Computed values

L12 Ag3In ((110) in-plane biaxial strain of +1.5%) was studied in revTPSS, where its density of states within about 0.2 eV of the Fermi level equals 0.288 states/eV per atom, its mean Fermi velocity equals 12.32 10⁵ m/s, its energy relative to the unstrained cell equals 4.469 meV/atom and its mean in-plane stress, positive in tension equals 2.720 GPa. FeNi2 [I4/mmm] was studied in PBE, where its density of states within about 0.2 eV of the Fermi level equals 0.775 states/eV per atom, its mean Fermi velocity equals 3.853 10⁵ m/s, its spin polarisation near the Fermi level equals -55.48 % and its largest spin moment on one atom equals 2.561 μB.